Calculated properties

- alpha-aluminum oxide, (Ge_{Al} + V_{O}) complex, charge 0, spin 1/2, about C1 symmetry, nucleus: Al with 5 O at 1.82 to 1.98 Å, 3.18 Å from the atom with the most spin: DD-PBE0 on HSE06 geometries (remark: the isotropic part lacks core polarization) isotropic ²⁷Al HFCC 102 MHz, axial part b of the aluminum-27 hyperfine interaction (A∥ = A_iso + 2b) 8.45 MHz
- AlN (aluminum nitride), As_{N} center, charge +3, spin 1/2, about C1 symmetry, nucleus: Al with 3 N at 1.83 to 1.84 Å and 1 As at 2.53 Å, 2.53 Å from the atom with the most spin: r²SCAN on HSE06 geometries (remark: the isotropic part lacks core polarization) isotropic ²⁷Al HFCC 1.52 MHz, axial part b of the aluminum-27 hyperfine interaction (A∥ = A_iso + 2b) 7.24 MHz